DFT results

With DD-RSH-CAM, we obtain for Mo on Te's site in In2MoO4(TeO3)2 [P21/c] (site 4e at 0.39 0.23 0.76) an ε(2+/+) − E$_{v}$ of 2.13 eV, an E$_{c}$ − ε(2+/+) of 2.66 eV, an ε(+/0) − E$_{v}$ of 2.99 eV, an E$_{c}$ − ε(+/0) of 1.80 eV, an ε(0/-) − E$_{v}$ of 3.35 eV and an E$_{c}$ − ε(0/-) of 1.44 eV. Calculations on F at the O position in Ba$_{3}$Nb$_{2}$O$_{2}$(PO$_{4}$)$_{4}$ [P$\bar{1}$] (2i site, fractional coordinates 0.23, 0.57, 0.6, growth regime where this defect forms most readily) with r2SCAN with HSE06 band edges yield a ΔH$_{f}$ (E$_{F}$ = E$_{VBM}$ + E$_{g}$/2) of -0.57 eV. Calculations on Mg at the In position in ordered In$_{0.25}$Ga$_{0.75}$N [Cm] with r2SCAN with HSE06 band edges (remark: further charges may be stable) yield a no. of unpaired e⁻ (charge 0) of 1 and a no. of unpaired e⁻ (charge -1) of 0.00. With hybrid DFT (HSE06), we obtain for Fe at the Al position in corundum (Al$_{2}$O$_{3}$) an ε(-/2-) − E$_{v}$ of 7.59 eV and an E$_{c}$ − ε(-/2-) of 0.50 eV.